The Co_Zn defect in AgZn2Ga [P4/mmm] (1 out of 16) was studied in PET-OMat-S (machine-learned potential), where its ΔE_sub equals 0.13 eV.
the Hf2VCN2 (11-20) surface [P3m1] (4.7 Å thick) was studied in PBEsol+DMFT, where its largest screened d-shell local moment in the paramagnetic phase equals 0.248 μ_B, its largest equal-time local magnetic moment of any d shell equals 1.757 μ_B and its quasiparticle mass renormalisation equals 1.107.
The Mg_Pd^{0} defect (site 3 of 4) in Mg2Pd9In [P4/mmm] (supercell of 24 atoms) was studied in r²SCAN, where its density of states within about 0.4 eV of the Fermi energy equals 0.680 states/eV per atom.
The (100) surface of Hf2Mo3Si4 [P21/c] (12.5 Å film) was studied in HSE06, where its calculated VBM–CBM gap equals 0.00 eV.
Within PBEsol, La2AsSe [C2/c] is found to have a heat of formation of -1.83 eV/atom.
The Tl_Hg defect in ordered Mg0.75Hg0.25Se [P-43m] (1 out of 4) was studied in TASK, where its cell spin magnetic moment equals 0.988 μ_B and its highest spin moment of any atom equals 0.210 μ_B.
The Cr_Si defect (site 1 of 2) in SiSe2 (silicon diselenide) [P21/c] (1 out of 8) was studied in HSE06+D3(BJ), where its calculated largest Eg near the Fermi energy equals 1.350 eV, its calculated energy separation between the highest filled and lowest empty states equals 1.350 eV, its cell spin magnetic moment equals 2 μ_B and its highest spin moment of any atom equals 2.496 μ_B. In the lab, undoped SiSe2 (phase not stated) shows a band gap of 2.4 eV.
The Pd_Ru^{0} defect in Zr4RuPd [P4/mmm] (supercell of 24 atoms) was studied in HSE03, where its density of states within about 0.4 eV of the Fermi energy equals 0.645 states/eV per atom.
SbTe [P-3m1] was studied in r2SCAN+D3(BJ), where its lattice parameter a equals 4.299 Å and its cell length c equals 24.11 Å. As measured, it has a = 4.26, c = 23.9 Å (BiSe type).
Within r²SCAN, HfPdIn2 [P4/mmm] is found to have a lattice parameter a of 3.176 Å and a cell length c of 7.682 Å.
the Pd3In2Sb (100) surface [Cmcm] (12.2 Å thick) was studied in LDA, where its calculated VBM–CBM gap equals 0.00 eV.
The (11-20) surface of SrInAlGe2 [P3m1] (8.7 Å film) was studied in PBEsol, where its ionization energy equals 3.64 eV.
Within HISS, the Ca4In2O (001) surface [I41/amd] (13.7 Å thick) is found to have a density of states within about 0.2 eV of the Fermi energy of 0.548 states/eV per atom.
MnBi2S4 [I41/amd] was studied in LDA, where its highest spin moment of any atom equals 4.265 μ_B.
The Pt_Ta defect in L12 TaRh3 (1 out of 8) was studied in r²SCAN, where its ΔE_sub equals 3.17 eV.
Within SevenNet-l3i5 (machine-learned potential), CuSiF6 (copper fluorosilicate) [P-1] is found to have an atomic volume of 11.4 A^3/atom.